In experiments on Fe0.9Si0.1 (disordered bcc solid solution, Im-3m), the density is 7.55 g/cm³ (298 K, approximate value). At the DFT (r2SCAN) level, Fe9Si [P63/mmc] shows a density of 7.48 g/cm³, a cohesive energy of 4.69 eV/atom and a states at Fermi level of 0.581 per eV per atom. According to r2SCAN+rVV10, ZnAl2SnO5 [P-3] has a density of 5.08 g/cm³, an energy above competing phases of 100 meV/atom and a cohesive energy of 5.51 eV/atom. According to hybrid DFT (HSE06), orthorhombic PaBiS4 [Pmc21] has a calculated band gap of 1.1 eV. At the DFT (r2SCAN) level, orthorhombic Y5B2 [Cmmm] (remark: the magnetic order is undecided) shows a magnetic moment of 0.1 μB/atom. According to DFT (r2SCAN), rhombohedral GaTi6C [R-3] has a density of 4.93 g/cm³, an energy above competing phases of 94 meV/atom, a cohesive energy of 5.20 eV/atom and a states at Fermi level of 0.65 per eV per atom. At the r2SCAN+DMFT at 600 K with a fixed double counting, paramagnetic level, orthorhombic Ti2Cu3TlTe5 [Cmcm] (double counting: fixed, bands: r2scan, kelvin: 600) shows a paramagnet's gap by DMFT of 0.0 eV, a paramagnet's largest lasting local moment along one axis by DMFT of 1.06 μB and a largest instantaneous local moment along one axis by DMFT of 1.66 μB. According to DFT (r2SCAN), monoclinic SnPdGe [C2/m] has a formation energy of -0.3 eV/atom. At the DFT (r2SCAN) level, trigonal WZn3O5 [P3] shows a formation energy of -1.7 eV/atom. At the r2SCAN+rVV10 level, triclinic IrBi2Se5 [P-1] shows a magnetic moment of 0.0 μB/atom. According to DFT (r2SCAN), triclinic InSc3LaN5 [P1] has a calculated least direct gap of 0.30 eV. According to DFT (r2SCAN), monoclinic ZrGa3O6 [C2/m] has a volume of 14 Å³/atom. According to DFT (r2SCAN), Ge2IrO6 [P21/c] has a density of 8.19 g/cm³, an energy above competing phases of 9 meV/atom, a cohesive energy of 5.07 eV/atom and a states at Fermi level of 0.18 per eV per atom. According to r2SCAN+rVV10, orthorhombic Au2MgS2 [C222] has a calculated least direct gap of 1.73 eV. At the r2SCAN+rVV10 level, rhombohedral Ge2S3F2 [R3c] shows a calculated band gap of 3.3 eV. At the DFT (r2SCAN) level, cubic AlMgLuLa [F-43m] shows a bulk modulus of 52 GPa. At the hybrid DFT (HSE06) level, tetragonal ZrKRb2SeClF4 [I4mm] shows a calculated least direct gap of 4.83 eV and a calculated band gap with spin-orbit coupling of 4.70 eV.